vdW-DF-cx predicts that rhombohedral Ti3NbC2N2 (R3m) (uniaxial strain ε = -4.5% along [11-20]) has an average DOS within approximately ±0.2 eV of the Fermi level of 0.363 states/eV per atom.

PET-OMat-S (machine-learned potential) predicts that orthorhombic Pd3Ag2Pb (Cmmm) has a lowest zone-centre optic mode frequency (negative when imaginary) of 70.45 cm-1.

HSE06+D3 gives SO2Cl2 (Fdd2) (at 4 GPa) a longest O–neighbour distance in the first coordination sphere of 1.406 angstrom and a relative volume change of -20.57 %.

PBEsol gives tetragonal Pb2Hg2ZnSe5 (I-4m2) (remark: doubtful) a hole conductivity effective mass (directional harmonic mean) of 0.380 m₀.